BiTcO5 (#2) by rev-vdW-DF2 → exfoliation energy 15.9 meV/Å²
MoGaAl (#141) by HSE06 → formation energy -0.29 eV per atom
PdSO4 (#15) by HSE06 → computed least direct gap 3.16 eV
Ag7CuMnGa7O8S8 (P1) by r2SCAN → volume 18.4 Å³ per atom
LuAu7Sc6O14 (#176) by r2SCAN → density 8.63 g/cm³, energy above competing phases 25 meV/atom, cohesive energy 5.69 eV/atom
LiCa6Co(SeO3)8 (#82), gap: HSE06, wavelength: 589, thickness: 500 by r2SCAN+U with independent particles and HSE06's gap, at long wavelengths → long-wave refractive index by independent particles 1.77, long-wave birefringence by independent particles 0.013
KCuO2 (#63) by r2SCAN → shear modulus 19 GPa, Young's modulus 50 GPa
Hf2N (#166) by r2SCAN → net magnetic moment 0.00 μB per atom